DFT results

r2SCAN gives neutral antisite Ga on the Rh sublattice (GaRh) (next to 4 Ga, 1 Ge and 8 Rh) in Ga2 Ge1 Rh5 (Pbam, #55) (32-atom simulation cell) a mean outward shift of the defect site's first shell of neighbours of 0.003 Å and a largest shift of a host atom of 0.189 Å.

HSE06 predicts that a neutral missing O atom (VO) (site 1 of 4) in Bi1 K3 O4 (P-1, #2) (32-atom simulation cell) has a mean outward shift of the defect site's first shell of neighbours of -0.126 Å and a largest shift of a host atom of 0.697 Å.

r2SCAN predicts that a neutral missing Na atom (VNa) (11-fold site) in Bi1 Cs1 Na2 (P-3m1, #164) (32-atom simulation cell) has a mean outward shift of the defect site's first shell of neighbours of -0.109 Å and a largest shift of a host atom of 0.268 Å.

r2SCAN predicts that a neutral missing Si atom (VSi) (site 4 of 5) in C3 Ge4 Si5 (P3m1, #156) (48-atom simulation cell) (remark: doubtful: a label or description may not fit the structure that was computed) has a mean outward shift of the defect site's first shell of neighbours of -0.586 Å.

r2SCAN predicts that a neutral missing S atom (VS) (next to 1 Co and 3 Cr) in Co1 Cr4 Cu1 S8 (F-43m, #216) (28-atom simulation cell) has a mean outward shift of the defect site's first shell of neighbours of 0.280 Å and a largest shift of a host atom of 0.645 Å.

r2SCAN predicts that a neutral Ga vacancy (site 4 of 6) in Ga8N7P (Cm) (32-atom cell) has a mean outward shift of the defect site's first shell of neighbours of -0.655 Å and a largest shift of a host atom of 1.952 Å.

r2SCAN predicts that a neutral missing Hf atom (VHf) in Hf4 Ni1 Si1 (P4/mcc, #124) (24-atom simulation cell) has a mean outward shift of the defect site's first shell of neighbours of -0.032 Å and a largest shift of a host atom of 0.540 Å.

r2SCAN predicts that a neutral Ni vacancy (site 4 of 4) in MnFePt2Ni4 (Pmm2) (32-atom cell) has a mean outward shift of the defect site's first shell of neighbours of -0.018 Å and a largest shift of a host atom of 0.055 Å.

r2SCAN gives a neutral missing Ba atom (VBa) in Au1 Ba2 In1 O4 (P4/mmm, #123) (32-atom simulation cell) a mean outward shift of the defect site's first shell of neighbours of 0.202 Å and a largest shift of a host atom of 0.256 Å.

r2SCAN gives a neutral Nb-on-Ta antisite in TaNb4Ge3 (C2/c) (32-atom cell) a mean outward shift of the defect site's first shell of neighbours of 0.000 Å and a largest shift of a host atom of 0.010 Å.

r2SCAN gives a neutral missing O atom (VO) in Na2 Nb1 O4 Tl1 (I-42m, #121) (32-atom simulation cell) a mean outward shift of the defect site's first shell of neighbours of 0.020 Å and a largest shift of a host atom of 0.351 Å.

PBEsol predicts that a neutral missing Al atom (VAl) (11-fold site) in Al5 Co1 Cr1 (P4/mmm, #123) (28-atom simulation cell) has a mean outward shift of the defect site's first shell of neighbours of -0.053 Å and a largest shift of a host atom of 0.299 Å.

HSE06 predicts that a neutral missing Cl atom (VCl) in rorisite (CaFCl) (P4/nmm, #129) (48-atom simulation cell) has a mean outward shift of the defect site's first shell of neighbours of -0.030 Å and a largest shift of a host atom of 0.067 Å.

r2SCAN predicts that neutral antisite Mo on the Nb sublattice (MoNb) in Mo4 Nb1 P6 Ta1 (P-6m2, #187) (48-atom simulation cell) has a mean outward shift of the defect site's first shell of neighbours of -0.033 Å and a largest shift of a host atom of 0.034 Å.

r2SCAN predicts that a neutral missing Hf atom (VHf) in C4 Hf1 Ta3 (Cmmm, #65) (32-atom simulation cell) has a mean outward shift of the defect site's first shell of neighbours of 0.028 Å and a largest shift of a host atom of 0.110 Å.

r2SCAN predicts that a neutral missing As atom (VAs) (next to 4 Al) in Al3 As2 In1 P2 (Amm2, #38) (32-atom simulation cell) has a mean outward shift of the defect site's first shell of neighbours of -0.054 Å and a largest shift of a host atom of 0.447 Å.

r2SCAN gives neutral antisite Ga on the Sc sublattice (GaSc) in Al1 Ga1 N3 Sc1 (Cmc21, #36) (24-atom simulation cell) a mean outward shift of the defect site's first shell of neighbours of -0.084 Å and a largest shift of a host atom of 0.174 Å.

r2SCAN gives a neutral missing In atom (VIn) (13-fold site) in Ag4 Cu1 In1 (Cm, #8) (36-atom simulation cell) a mean outward shift of the defect site's first shell of neighbours of -0.086 Å and a largest shift of a host atom of 0.267 Å.

r2SCAN gives a neutral Zn-on-Ge antisite in Ca3ZnAl3Ge2 (P-62m) (27-atom cell) a mean outward shift of the defect site's first shell of neighbours of -0.010 Å and a largest shift of a host atom of 0.051 Å.

r2SCAN gives a neutral missing Ti atom (VTi) (next to 3 C and 3 N) in C4 N3 O1 Ti8 (R-3m, #166) (32-atom simulation cell) a mean outward shift of the defect site's first shell of neighbours of 0.074 Å and a largest shift of a host atom of 0.097 Å.

r2SCAN gives a neutral Ca vacancy in Rb2SrCaAs2 (P-4m2) (24-atom cell) a mean outward shift of the defect site's first shell of neighbours of 0.316 Å and a largest shift of a host atom of 0.316 Å.

r2SCAN predicts that a neutral missing Pt atom (VPt) (site 1 of 4) in ordered PtGe0.5Si0.5 (Pmc21, #26) (32-atom simulation cell) has a mean outward shift of the defect site's first shell of neighbours of -0.106 Å and a largest shift of a host atom of 0.261 Å.

r2SCAN gives a neutral missing vanadium atom (Va(V)) in Nb1 O8 Ta1 V2 (Immm, #71) (36-atom simulation cell) a mean outward shift of the defect site's first shell of neighbours of 0.198 Å and a largest shift of a host atom of 0.321 Å.

r2SCAN gives neutral antisite Hf on the Zr sublattice (HfZr) in As2 Ge2 Hf1 Zr1 (P4mm, #99) (24-atom simulation cell) a mean outward shift of the defect site's first shell of neighbours of -0.011 Å and a largest shift of a host atom of 0.021 Å.

r2SCAN gives neutral antisite Pd on the Fe sublattice (PdFe) in Fe2 Pd1 (Fd-3m, #227) (24-atom simulation cell) a mean outward shift of the defect site's first shell of neighbours of 0.043 Å and a largest shift of a host atom of 0.048 Å.

r2SCAN gives a neutral missing In atom (VIn) (site 2 of 2) in Al1 In3 N2 P2 (Pmm2, #25) (32-atom simulation cell) a mean outward shift of the defect site's first shell of neighbours of -0.120 Å and a largest shift of a host atom of 0.456 Å.

r2SCAN predicts that neutral antisite Si on the As sublattice (SiAs) in As4 Si3 (P-43m, #215) (56-atom simulation cell) has a mean outward shift of the defect site's first shell of neighbours of -0.039 Å and a largest shift of a host atom of 0.074 Å.

r2SCAN gives neutral antisite Zn on the Sr sublattice (ZnSr) (3-fold site) in As1 Bi1 Sr2 Zn1 (P21/m, #11) (30-atom simulation cell) a mean outward shift of the defect site's first shell of neighbours of -0.103 Å and a largest shift of a host atom of 0.154 Å.

r2SCAN predicts that a neutral Mn vacancy in Mn2Pd9Ag (P4/mmm) (48-atom cell) has a mean outward shift of the defect site's first shell of neighbours of -0.026 Å and a largest shift of a host atom of 0.033 Å.

r2SCAN predicts that a neutral missing Cd atom (VCd) (site 4 of 6) in Cd6 S1 Te5 (P3m1, #156) (36-atom simulation cell) has a mean outward shift of the defect site's first shell of neighbours of -0.252 Å and a largest shift of a host atom of 0.286 Å.

PBEsol gives a neutral missing Mn atom (VMn) in Hf1 Mg1 Mn1 Se4 (Imma, #74) (28-atom simulation cell) a mean outward shift of the defect site's first shell of neighbours of 0.102 Å and a largest shift of a host atom of 0.325 Å.

r2SCAN+D3(BJ) gives a neutral missing Se atom (VSe) (site 2 of 5) in Pt2 S1 Se5 Sn1 (P3m1, #156) (36-atom simulation cell) a mean outward shift of the defect site's first shell of neighbours of 0.042 Å and a largest shift of a host atom of 0.060 Å.